First-principles data

Q: What does r²SCAN give for ScZr2MgN in P4/mmm (+0.8% biaxial strain in the (001) plane)?
A: The perpendicular strain ε$_⊥$ along the (001) normal is -0.486 %.

Task: estimate the GGA-PBEsol result for Al$_2$CuCo$_3$ in P4mm, no. 99 (biaxial ε$_∥$ = +3%, (001) plane).
Answer: perpendicular strain ε$_⊥$ along the (001) normal -4.107 %

Task: estimate the r²SCAN result for Mg2CdZn2S5 in I-4m2 (+3% biaxial strain in the (001) plane).
Answer: perpendicular strain ε$_⊥$ along the (001) normal -4.066 %

Q: What does HSE give for ordered Sn$_{0.5}$Si$_{0.5}$O$_2$ in I-4, no. 82 (biaxial ε$_∥$ = +1.5%, (001) plane)?
A: The perpendicular strain ε$_⊥$ along the (001) normal is -1.147 %.

Task: estimate the HSE result for ordered In$_{0.5}$Al$_{0.5}$P in I-42d, no. 122 (biaxial ε$_∥$ = +1.5%, (001) plane).
Answer: perpendicular strain ε$_⊥$ along the (001) normal -1.564 %

Task: estimate the r²SCAN result for SnAuCu in I4/mmm, no. 139 (biaxial ε$_∥$ = +0.5%, (001) plane).
Answer: perpendicular strain ε$_⊥$ along the (001) normal -0.571 %

Q: What does r²SCAN give for CuTlTe2 in I-42d (-1% biaxial strain in the (001) plane)?
A: The perpendicular strain ε$_⊥$ along the (001) normal is 1.219 %.

Task: estimate the r²SCAN result for BeK$_2$GeTe$_4$ in I-4, no. 82 (biaxial ε$_∥$ = +2%, (001) plane).
Answer: perpendicular strain ε$_⊥$ along the (001) normal -2.640 %

Q: What does r²SCAN give for HfCu$_2$MgTe$_4$ in I-42m, no. 121 (biaxial ε$_∥$ = -3%, (001) plane)?
A: The perpendicular strain ε$_⊥$ along the (001) normal is 3.804 %.

Task: estimate the r²SCAN result for In$_6$Ir in P4/mmm, no. 123 (biaxial ε$_∥$ = -1%, (001) plane).
Answer: perpendicular strain ε$_⊥$ along the (001) normal 1.579 %

Q: What does r²SCAN give for SnCaS$_2$ in P4/mmm, no. 123 (biaxial ε$_∥$ = -1.5%, (001) plane)?
A: The perpendicular strain ε$_⊥$ along the (001) normal is 0.450 %.

Q: What does r²SCAN give for CdZn3Te4 in P-4m2 (+0.8% biaxial strain in the (001) plane)?
A: The perpendicular strain ε$_⊥$ along the (001) normal is -0.913 %.

Q: What does HSE give for Tl$_2$MgSiSe$_4$ in I-42m, no. 121 (biaxial ε$_∥$ = +2%, (001) plane)?
A: The perpendicular strain ε$_⊥$ along the (001) normal is -0.624 %.

Task: estimate the HSE result for ReK$_2$RbO$_4$ in I-4, no. 82 (biaxial ε$_∥$ = -1.6%, (001) plane).
Answer: perpendicular strain ε$_⊥$ along the (001) normal 2.800 %

Task: estimate the r²SCAN result for ordered MgSe$_{0.25}$Te$_{0.75}$ in I-42m, no. 121 (biaxial ε$_∥$ = -1.6%, (001) plane).
Answer: perpendicular strain ε$_⊥$ along the (001) normal 2.088 %

Task: estimate the HSE result for Ga6P2As3Sb in P-4m2 (+2% biaxial strain in the (001) plane).
Answer: perpendicular strain ε$_⊥$ along the (001) normal -1.725 %